Simulation summary

We ran DFT-HSE06 on the Lu–Nb complex (Lu<sub>Hf</sub>–Nb<sub>Hf</sub>) in baddeleyite-type hafnium(IV) oxide and found that its donor level (+/0) above E<sub>v</sub> is 0.28 eV, its donor level (+/0) below E<sub>c</sub> is 5.41 eV, its acceptor level (0/-) above E<sub>v</sub> is 4.02 eV, its acceptor level (0/-) below E<sub>c</sub> is 1.67 eV, its double acceptor level (-/2-) above E<sub>v</sub> is 4.76 eV and its double acceptor level (-/2-) below E<sub>c</sub> is 0.93 eV.

When Sr-site Li (Li<sub>Sr</sub>) in SrMg<sub>2</sub>S<sub>3</sub> (strontium magnesium sulfide) [No. 164] is calculated with r²SCAN with HSE06 band edges, the transition level (+/-) above E<sub>v</sub> is 0.61 eV and the transition level (+/-) below E<sub>c</sub> is 2.93 eV.

When Zn-site Li (Li<sub>Zn</sub>) in GaN<sub>4</sub>PZn<sub>2</sub> [No. 82] (site 2c at 0 0.5 0.25) is calculated with r²SCAN with HSE06 band edges (remark: further charges may be stable), the acceptor level (0/-) above E<sub>v</sub> is 0.54 eV and the acceptor level (0/-) below E<sub>c</sub> is 3.34 eV.

We ran DFT-HSE06 on interstitial O (O<sub>i</sub>) in silver(I) metaphosphate [No. 14] (remark: further charges may be stable) and found that its acceptor level (0/-) above E<sub>v</sub> is 0.51 eV, its acceptor level (0/-) below E<sub>c</sub> is 3.31 eV, its double acceptor level (-/2-) above E<sub>v</sub> is 1.67 eV and its double acceptor level (-/2-) below E<sub>c</sub> is 2.15 eV.

We ran DFT-HSE06 on N-site C (C<sub>N</sub>) in N<sub>2</sub>S<sub>3</sub>Y<sub>4</sub> [No. 58] and found that its triple donor level (3+/2+) above E<sub>v</sub> is 0.95 eV, its triple donor level (3+/2+) below E<sub>c</sub> is 1.18 eV, its double donor level (2+/+) above E<sub>v</sub> is 1.20 eV, its double donor level (2+/+) below E<sub>c</sub> is 0.92 eV, its transition level (+/-) above E<sub>v</sub> is 1.97 eV and its transition level (+/-) below E<sub>c</sub> is 0.16 eV.

We ran DD-RSH-CAM on Te-site N (N<sub>Te</sub>) in CdCu<sub>2</sub>S<sub>2</sub>SiTe<sub>2</sub> [No. 42] and found that its acceptor level (0/-) above E<sub>v</sub> is 0.51 eV and its acceptor level (0/-) below E<sub>c</sub> is 0.81 eV.

We ran DFT-HSE06 on Al-site Si (Si<sub>Al</sub>) in AlAsCdSe [No. 160] and found that its donor level (+/0) above E<sub>v</sub> is 1.99 eV and its donor level (+/0) below E<sub>c</sub> is 0.02 eV.

We ran r²SCAN+rVV10 with HSE06 band edges on the Te vacancy (V<sub>Te</sub>) in As<sub>2</sub>GeTe<sub>4</sub> [No. 166] (site 6c at 0 0 0.13) (remark: further charges may be stable) and found that its transition level (2+/0) above E<sub>v</sub> is 0.27 eV and its transition level (2+/0) below E<sub>c</sub> is 0.17 eV.